{"formula": "Sc3In3Ga2N8", "sg": "C2/m", "case": "neutral gallium-on-indium antisite (site 1 of 2), 48-atom cell", "xc": "evGW0@r²SCAN", "computed largest Eg near the Fermi energy [eV]": 2.240, "computed energy gap between occupied and unoccupied states [eV]": 2.240}
{"formula": "AlN", "sg": "Fm-3m", "case": "Zn substituting for Al, 1 in 16", "xc": "HSE06", "computed largest Eg near the Fermi energy [eV]": 5.537, "computed energy gap between occupied and unoccupied states [eV]": 0.000, "largest local spin magnetic moment μ_spin [μB]": 0.061, "experimental value": "undoped AlN (P63mc): band gap 6.23 eV (300 K)"}
{"formula": "Mg4Zn3O7", "sg": "R3", "case": "gallium incorporated on the zinc sublattice, 1 in 6", "xc": "HSE06", "computed largest Eg near the Fermi energy [eV]": 3.802, "computed energy gap between occupied and unoccupied states [eV]": 0.000}
{"formula": "B1 CdS", "case": "vanadium incorporated on the cadmium sublattice, 12.5% V", "xc": "revPBE0", "remark": "doubtful", "computed largest Eg near the Fermi energy [eV]": 1.621, "experimental value": "undoped CdS (P63mc): band gap 2.4 eV (295 K)"}
{"formula": "chalcopyrite CuAlTe2", "case": "titanium incorporated on the aluminum sublattice, 1 in 8", "xc": "HSE06", "computed largest Eg near the Fermi energy [eV]": 1.422, "computed energy gap between occupied and unoccupied states [eV]": 1.422, "total magnetization of the cell [μB]": 1, "largest local spin magnetic moment μ_spin [μB]": 0.930, "experimental value": "undoped CuAlTe2 (chalcopyrite, I-42d): band gap 2.06 eV (300 K)"}
{"formula": "In2Si2O7", "sg": "C2/m", "xc": "HSE06", "computed largest Eg near the Fermi energy [eV]": 4.740, "computed energy gap between occupied and unoccupied states [eV]": 4.740}
{"formula": "BeZnS2", "sg": "Pna21", "case": "aluminum incorporated on the zinc sublattice, 1 in 8", "xc": "HSE06", "computed largest Eg near the Fermi energy [eV]": 3.964, "computed energy gap between occupied and unoccupied states [eV]": 0.000}
{"formula": "CdAs2", "sg": "P41212", "xc": "r²SCAN+D3(BJ)", "computed largest Eg near the Fermi energy [eV]": 1.090, "computed energy gap between occupied and unoccupied states [eV]": 1.090, "experimental value": "CdAs2 (I4122): band gap 1.0 eV (298 K)"}
{"formula": "alpha-quartz SiO2", "sg": "P3221", "xc": "revPBE0", "computed largest Eg near the Fermi energy [eV]": 8.647, "computed energy gap between occupied and unoccupied states [eV]": 8.647, "experimental value": "band gap 9.0 eV (quartz, approximate)"}
{"formula": "In5Ga2P3As4", "sg": "Cm", "xc": "HSE06", "computed largest Eg near the Fermi energy [eV]": 0.650, "computed energy gap between occupied and unoccupied states [eV]": 0.650}
{"formula": "zinc-blende AlP", "xc": "MS1", "computed largest Eg near the Fermi energy [eV]": 2.134, "computed energy gap between occupied and unoccupied states [eV]": 2.134, "experimental value": "band gap 2.49 eV (zincblende, 0 K, indirect)"}
{"formula": "Cs2KMoF6", "sg": "Fm-3m", "case": "neutral cesium interstitial, 30-atom cell", "xc": "N12", "computed largest Eg near the Fermi energy [eV]": 0.816, "computed energy gap between occupied and unoccupied states [eV]": 0.323}
{"formula": "Sr2HfPtO6", "sg": "C2/m", "case": "neutral Sr vacancy, 30-atom cell", "xc": "DD-RSH-CAM", "remark": "doubtful: the run may have ended in a false, metastable or unconverged electronic or spin state", "computed largest Eg near the Fermi energy [eV]": 3.331, "computed energy gap between occupied and unoccupied states [eV]": 0.000}
{"formula": "half-Heusler ScNiBi", "sg": "F-43m", "case": "Te substituting for Bi, 1 in 8", "xc": "HSE06", "computed largest Eg near the Fermi energy [eV]": 0.251, "computed energy gap between occupied and unoccupied states [eV]": 0.000}
{"formula": "Mg2CdZn5O8", "sg": "P3m1", "case": "neutral zinc vacancy defect (site 1 of 5), 64-atom cell", "xc": "HSE06", "computed largest Eg near the Fermi energy [eV]": 0.774, "computed energy gap between occupied and unoccupied states [eV]": 0.554, "total magnetization of the cell [μB]": 2, "largest local spin magnetic moment μ_spin [μB]": 0.595}
{"formula": "zinc-blende SiGe", "case": "vanadium incorporated on the silicon sublattice, 1 in 27", "xc": "HSE03", "computed largest Eg near the Fermi energy [eV]": 0.817, "experimental value": "Si0.5Ge0.5 (alloy, amorphous): optical gap 1.45 eV (film, hydrogenated a-Si,Ge:H, about 50 at.% Ge, glow discharge, Tauc plot)"}